{"formula": "Au6 Co1 Mn1 Ni1", "sg": "Cm, No. 8", "xc": "DFT-PBEsol", "magnetization M [Bohr magnetons per atom]": 0.69}
{"formula": "Cu3HgZn", "sg": "C2/c", "xc": "r2SCAN+SOC", "average DOS within approximately ±0.2 eV of the Fermi level [states/eV per atom]": 0.257}
{"formula": "Cu5Al6", "sg": "Immm", "xc": "hybrid DFT (HSE06)", "average DOS within approximately ±0.4 eV of the Fermi level [states/eV per atom]": 0.230}
{"formula": "C2 Y3", "sg": "R-3m, No. 166", "xc": "hybrid DFT (HSE06)", "average volume per atom [Å3/atom]": 21.5}
{"formula": "Cd2 Mg1 Te6 Zn3", "sg": "Cm, No. 8", "case": "-0.75% equibiaxial strain in (010)", "xc": "DFT (r2SCAN)", "lattice parameter a [Å]": 14.80, "b [Å]": 4.489, "c [Å]": 12.54, "ρ [g/cm³]": 5.353, "mean NN distance [Å]": 2.683, "minimum first-shell coordination distance d_min of Mg [Å]": 2.738}
{"formula": "Nb4 Pt1 Ru5", "sg": "C2/m, No. 12", "xc": "DFT (LDA)", "average DOS within approximately ±0.2 eV of the Fermi level [states/eV per atom]": 0.649}
{"formula": "Zr2TaS6", "sg": "C2/m", "xc": "r2SCAN+rVV10", "average volume per atom [Å3/atom]": 21.6}
{"formula": "LaY5Sc2O12", "sg": "P1", "case": "at 9 GPa", "xc": "DFT-PBEsol", "median photon energy hν for optical transitions [eV]": 8.773}
{"formula": "ScVTa2O8", "sg": "P2", "case": "+3% biaxial strain in the (001) plane", "xc": "HSEsol", "magnetization M [Bohr magnetons per atom]": 0.17}
{"formula": "NiWO4", "sg": "P2/c", "case": "at 2 GPa", "xc": "DFT-PBEsol", "remark": "doubtful: the gap is so narrow that the bands may be inverted", "effective mass of electrons [m0]": 0.83}
{"formula": "As1 Ga1 O2 S1", "sg": "P4mm, No. 99", "xc": "DFT-PBEsol", "effective mass of electrons [m0]": 0.25}
{"formula": "Cu3 Hf2 Pt3", "sg": "Pmmm, No. 47", "xc": "MACE-MPA-0 (machine-learned potential)", "formation energy from the elements [eV atom⁻¹]": -0.59}
{"formula": "Sc4AgNi2Cd", "sg": "R-3m", "xc": "PET-OMat-S (machine-learned potential)", "formation energy from the elements [eV atom⁻¹]": -0.31}
{"formula": "Al1 C2 V5", "sg": "Immm, No. 71", "xc": "DFT-PBEsol", "average volume per atom [Å3/atom]": 11.2}
{"formula": "In2 Nb1 O8 Ta1", "sg": "P2, No. 3", "case": "+1.2% equibiaxial strain in (010)", "xc": "PET-MAD-S 1.6 (machine-learned potential)", "average volume per atom [Å3/atom]": 12.2}
{"formula": "Co3 Nb1 Ni2", "sg": "P4/mmm, No. 123", "xc": "MS2", "remark": "doubtful: it includes the strain energy of another functional's geometry", "formation energy from the elements [eV atom⁻¹]": 0.01}
{"formula": "Al1 La3 Mn1 S7", "sg": "P63, No. 173", "case": "AFM, alternating (0001) planes", "xc": "DFT (r2SCAN)", "average volume per atom [Å3/atom]": 23.0}
{"formula": "Mn2SeTe", "sg": "Pmmn", "case": "+2% biaxial strain in the (001) plane", "xc": "DFT-PBEsol", "remark": "not the ground state", "average DOS within approximately ±0.2 eV of the Fermi level [states/eV per atom]": 0.647, "spin polarization ratio near the Fermi energy [%]": -27.38, "highest spin magnetic moment among all atomic sites [μB]": 3.884, "energy difference ΔE with respect to the unstrained lattice [meV per atom]": 4.628, "avg. in-plane stress (+ = tension) [GPa]": 2.089}
{"formula": "Ge3 Ta1 Ti1 V1", "sg": "Imm2, No. 44", "case": "external pressure of 5 GPa", "xc": "DFT (r2SCAN)", "computed band gap Eg [eV]": 0.00}
{"formula": "Al2 Ba1 In2 O7", "sg": "P63/m, No. 176", "case": "external pressure of 4.5 GPa", "xc": "HSEsol", "elastic stiffness coefficient c13 [GPa]": 109.5, "elastic stiffness coefficient c33 [GPa]": 293.3, "elastic stiffness coefficient c44 [GPa]": 65.19, "ν_VRH": 0.322, "polycrystalline P-wave velocity [km/s]": 6.783, "shear sound speed (polycrystalline) [km/s]": 3.474}
{"formula": "C2 Mo2 N4 Nb3 W1", "sg": "Cm, No. 8", "xc": "DFT-PBEsol", "average DOS within approximately ±0.4 eV of the Fermi level [states/eV per atom]": 0.294}
{"formula": "TiAuGa", "sg": "P-6m2", "xc": "DFT-PBEsol", "elastic stiffness coefficient c33 [GPa]": 206.4, "elastic stiffness coefficient c44 [GPa]": 58.61, "Γ-point frequency of the computational cell's topmost phonon branch [cm^-1]": 248.8, "ν_VRH": 0.306, "polycrystalline P-wave velocity [km/s]": 4.640, "shear sound speed (polycrystalline) [km/s]": 2.452}
{"formula": "Ba2 Ga1 Te4", "sg": "P21/m, No. 11", "xc": "PET-OMAD-S (machine-learned potential)", "remark": "without LO-TO splitting", "highest Γ-point phonon frequency [cm^-1]": 217}
{"formula": "Mo1 Te6 V2", "sg": "C2/m, No. 12", "case": "under uniaxial strain of +0.75% in the [100] direction", "xc": "r2SCAN+D3(BJ)", "lattice parameter a [Å]": 17.30, "b [Å]": 3.549, "c [Å]": 7.971, "ρ [g/cm³]": 7.074, "mean NN distance [Å]": 2.623, "minimum first-shell coordination distance d_min of Te [Å]": 2.542}